Calculated properties

crystal	symmetry	functional	result	experiment
MgCuBaF₇	P2₁/c, no. 14	r2SCAN shifted to the HSE06 gap	refractive index at long wavelengths 1.61; electronic permittivity 2.58; refractive index at 589 nm 1.64; birefringence at long wavelengths 0.019; birefringence at 589 nm 0.023; Abbe number 23	-
CaZnVF6	P-31c	r2SCAN+U shifted to the HSE06 gap	refractive index at long wavelengths 1.49; electronic permittivity 2.21; refractive index at 589 nm 1.50; birefringence at long wavelengths 0.013; birefringence at 589 nm 0.013; Abbe number 74	-
Bi3O3(PO4)	C2/m	r2SCAN shifted to the HSE06 gap+SOC	refractive index at long wavelengths 2.23; electronic permittivity 4.97; refractive index at 589 nm 2.32; birefringence at long wavelengths 0.087; birefringence at 589 nm 0.093; Abbe number 17	-
Pd₃NiO₆	Cmmm, no. 65	r2SCAN+U shifted to the HSE06 gap	refractive index at long wavelengths 3.39; electronic permittivity 11.5; refractive index at 589 nm 3.97; birefringence at long wavelengths 0.298; birefringence at 589 nm 0.468; onset of direct absorption at 1 per μm 1.06 eV	-
RaFe2(PO4)2	P-1	r2SCAN+U shifted to the HSE06 gap	refractive index at long wavelengths 1.76; electronic permittivity 3.11; refractive index at 589 nm 1.79; birefringence at long wavelengths 0.025; birefringence at 589 nm 0.031; Abbe number 42	-
Al₂Dy₂SrO₇	I4/mmm, no. 139	r2SCAN shifted to the HSE06 gap	refractive index at long wavelengths 1.90; electronic permittivity 3.63; refractive index at 589 nm 1.93; birefringence at long wavelengths 0.026; birefringence at 589 nm 0.025; Abbe number 56	-
sillimanite (Al₂SiO₅)	-	r2SCAN shifted to the HSE06 gap	refractive index at long wavelengths 1.62; electronic permittivity 2.63; refractive index at 589 nm 1.63; birefringence at long wavelengths 0.017; birefringence at 589 nm 0.017; Abbe number 85	refractive index 1.65 (sillimanite, average index), size of the birefringence 0.02 (sillimanite, at 589 nm, gamma minus alpha)
LaNaCsF₅	C2/c, no. 15	r2SCAN shifted to the HSE06 gap	refractive index at long wavelengths 1.40; electronic permittivity 1.97; refractive index at 589 nm 1.41; birefringence at long wavelengths 0.017; birefringence at 589 nm 0.018; Abbe number 79	-